Simulation summary

| formula | symmetry | case | functional | remark | result | measured |
|---|---|---|---|---|---|---|
| Bi2S3 | P21/m | on the lattice of Bi2Se3 | HSE06 | - | calculated VBM–CBM gap 1.67 eV | unstrained Bi2S3 (orthorhombic, Pnma): band gap 1.25 eV |
| Co2Pt7 | Fmmm | - | WC | - | total magnetic moment per atom 0.66 Bohr magnetons per atom | - |
| Mg₃S₂Sn₂Te₃ | R3m, rhombohedral | - | PET-OMat-S (machine-learned potential) | - | E_form -0.71 eV atom⁻¹ | - |
| AsS₃Tl₃ | R3m, rhombohedral | (0001)-plane biaxial strain: +0.8% | SevenNet-0 (machine-learned potential) | doubtful: it relaxed to a cell whose proportions differ from the given one's by over 8% | strain energy per atom 0.072 meV/atom; direction-averaged in-plane stress σ_ip (positive for tension) 0.056 GPa | - |
| CeF₈K₂Lu | P4/mmm, tetragonal | - | PBEsol | - | largest atomic spin magnetic moment 0.931 μ_B | - |
| CHf₃Si | Cmcm, orthorhombic | (001)-plane biaxial strain: -2.4%, cell clamped out of plane | r2SCAN | - | calculated VBM–CBM gap 0.00 eV | - |
| NbMo3Se7Te | P3m1 | - | rev-vdW-DF2 | - | average volume per atom 21.3 Å³ per atom | - |
| Ba6Zn2HgIn3 | Immm | +2.25% shear strain between [010] and [100] | r2SCAN+SOC | - | mean density of states in a window of roughly ±0.4 eV centred on E_F 0.744 states/eV per atom | - |
| Ti3C2As | P63/mmc | -1% biaxial strain in the (10-10) plane | r2SCAN | - | average volume per atom 12.1 Å³ per atom | - |
| C₆H₆BIO₂ | P1̄, triclinic | - | r2SCAN+D3(BJ) | - | hole eff. mass (directional harmonic avg.) 3.595 m_e | - |
| Br₂Cl₂CuTl₂ | I4/mmm, tetragonal | (110)-plane biaxial strain: -1% | PBEsol | - | average volume per atom 25.7 Å³ per atom | - |
| Ag₄Au₂Mn₂Pd₃ | C2/m, monoclinic | non-spin-polarized | PBEsol | - | mean density of states in a window of roughly ±0.4 eV centred on E_F 1.496 states/eV per atom; energy relative to the FM-initialized state 1890 meV per Mn atom | - |